First-principles data

formula & symmetry & case & theory & remark & result \\
\hline
rutile (titanium dioxide) & - & Au$_{Ti}$, net moment 1 μB in the 0 state and 0 μB in the -1 state, metastable atomic configuration in the 0 and -1 states & HSE & one charge is never the lowest (negative U); depends on the cell's size; a lower state was found; such values missed their lab check & relaxation energy (charge 0, from the geometry of charge -1) 0.89 eV; Huang Rhys factor (charge 0, from the geometry of charge -1) 17; effective phonon energy (charge 0, along the 0/-1 configuration coordinate) 45 meV; relaxation energy (charge -1, from the geometry of charge 0) 0.86 eV; Huang Rhys factor (charge -1, from the geometry of charge 0) 16; effective phonon energy (charge -1, along the 0/-1 configuration coordinate) 45 meV \\
cubic carbon (C) & Fd-3m & O$_{C}$, net magnetization 0 μB (q = 0), 1 μB (q = -1) & HSE & the spin is unsure; may be a broken-symmetry spin state; such values missed their lab check & relaxation energy (charge 0, from the geometry of charge -1) 0.17 eV; Huang Rhys factor (charge 0, from the geometry of charge -1) 2.5; effective phonon energy (charge 0, along the 0/-1 configuration coordinate) 70 meV; relaxation energy (charge -1, from the geometry of charge 0) 0.11 eV; Huang Rhys factor (charge -1, from the geometry of charge 0) 1.8; effective phonon energy (charge -1, along the 0/-1 configuration coordinate) 61 meV \\
h-BN & P63/mmc & C on B's site, net spin 1 μB at charge 0 and 0 μB at charge -1 & HISS & such values missed their lab check & relaxation energy (charge 0, from the geometry of charge -1) 1.01 eV; Huang Rhys factor (charge 0, from the geometry of charge -1) 26; effective phonon energy (charge 0, along the 0/-1 configuration coordinate) 36 meV; relaxation energy (charge -1, from the geometry of charge 0) 0.65 eV; Huang Rhys factor (charge -1, from the geometry of charge 0) 10; effective phonon energy (charge -1, along the 0/-1 configuration coordinate) 56 meV \\
α-Al2O3 & R-3c & La on Al's site next to a vacancy of O, net spin 0 μB at charge +2 and 1 μB at charge +1, in a metastable form at charge +2 & HSE & such values missed their lab check & relaxation energy (charge +2, from the geometry of charge +1) 1.44 eV; Huang Rhys factor (charge +2, from the geometry of charge +1) 30; effective phonon energy (charge +2, along the +2/+1 configuration coordinate) 40 meV; relaxation energy (charge +1, from the geometry of charge +2) 1.45 eV; Huang Rhys factor (charge +1, from the geometry of charge +2) 29; effective phonon energy (charge +1, along the +2/+1 configuration coordinate) 41 meV \\
monoclinic hafnium oxide & P2$_1$/c & V$_{O}$-Al$_{Hf}$ associate, 3-fold Hf-coordinated O site, mean distance 2.08 Å, total magnetic moment 1 μB for q = +2 and 0 μB for q = +1, metastable configuration for q = +1 & r²SCAN & one charge would lose its carrier to a band; from an extrapolated curve; such values missed their lab check & relaxation energy (charge +2, from the geometry of charge +1) 0.83 eV; Huang Rhys factor (charge +2, from the geometry of charge +1) 32 \\
rhombohedral bismuth telluride & - & Sn$_{Te}$, Wyckoff 6c, local environment 3 × Bi and 2 × Te, avg. neighbor distance 3.36 Å & HSE & a charge may not be stable; unreliable, as a larger cell changes the relaxation energy greatly; this method missed its lab check on levels & relaxation energy (hole capture at charge -1) 0.42 eV; mean phonon energy (hole capture at charge -1) 6 meV \\
B4 zinc oxide & - & V$_{Zn}$-In$_{Zn}$ associate, net magnetization 1 μB (q = 0), 0 μB (q = -1) & HSE & such values missed their lab check & relaxation energy (charge 0, from the geometry of charge -1) 0.56 eV; Huang Rhys factor (charge 0, from the geometry of charge -1) 17; effective phonon energy (charge 0, along the 0/-1 configuration coordinate) 26 meV; relaxation energy (charge -1, from the geometry of charge 0) 0.88 eV; Huang Rhys factor (charge -1, from the geometry of charge 0) 24; effective phonon energy (charge -1, along the 0/-1 configuration coordinate) 32 meV \\
β-gallium oxide & C2/m & H$_{i}$-C$_{O}$ associate, 3-fold Ga-coordinated O site, mean distance 1.91 Å, total magnetic moment 0 μB for q = +1 and 1 μB for q = 0, metastable configuration for q = +1 & HSE & a lower electronic state was found; one charge is never the lowest (negative U); from an extrapolated curve; such values missed their lab check & relaxation energy (charge 0, from the geometry of charge +1) 3.59 eV \\
wurtzite gallium nitride & - & V$_{Ga}$-Si$_{Ga}$ associate, net magnetization 1 μB (q = +1), 2 μB (q = 0) & HSE & the spin is unsure; may be a broken-symmetry spin state; such values missed their lab check & relaxation energy (charge +1, from the geometry of charge 0) 0.60 eV; Huang Rhys factor (charge +1, from the geometry of charge 0) 15; effective phonon energy (charge +1, along the +1/0 configuration coordinate) 35 meV; relaxation energy (charge 0, from the geometry of charge +1) 0.48 eV; Huang Rhys factor (charge 0, from the geometry of charge +1) 12; effective phonon energy (charge 0, along the +1/0 configuration coordinate) 34 meV \\
rhombohedral LaAlO3 & R-3c & Fe on Al's site, net spin 5 μB at charge 0 and 4 μB at charge -1 & DD-r2SCAN & such values missed their lab check & relaxation energy (charge 0, from the geometry of charge -1) 1.06 eV; Huang Rhys factor (charge 0, from the geometry of charge -1) 22; effective phonon energy (charge 0, along the 0/-1 configuration coordinate) 40 meV; relaxation energy (charge -1, from the geometry of charge 0) 1.04 eV; Huang Rhys factor (charge -1, from the geometry of charge 0) 23; effective phonon energy (charge -1, along the 0/-1 configuration coordinate) 39 meV \\
HZO (HfZrO$_4$) & Pc & V$_{O}$-Sc$_{Hf}$ associate, at an O site coordinated by 2 Hf and 1 Zr (mean distance 2.11 Å), magnetic moment 1 μB in charge state +2 and 0 μB in charge state +1 & HISS & such values missed their lab check & relaxation energy (charge +2, from the geometry of charge +1) 1.39 eV; Huang Rhys factor (charge +2, from the geometry of charge +1) 36; effective phonon energy (charge +2, along the +2/+1 configuration coordinate) 34 meV; relaxation energy (charge +1, from the geometry of charge +2) 1.48 eV; Huang Rhys factor (charge +1, from the geometry of charge +2) 36; effective phonon energy (charge +1, along the +2/+1 configuration coordinate) 37 meV \\
orthorhombic disilicon dinitride oxide (Si$_2$N$_2$O) & Cmc2$_1$ & Cr$_{Si}$, net magnetization 2 μB (q = 0), 3 μB (q = -1) & DD-r2SCAN & such values missed their lab check & relaxation energy (charge 0, from the geometry of charge -1) 1.25 eV; Huang Rhys factor (charge 0, from the geometry of charge -1) 24; effective phonon energy (charge 0, along the 0/-1 configuration coordinate) 46 meV; relaxation energy (charge -1, from the geometry of charge 0) 1.25 eV; Huang Rhys factor (charge -1, from the geometry of charge 0) 24; effective phonon energy (charge -1, along the 0/-1 configuration coordinate) 46 meV \\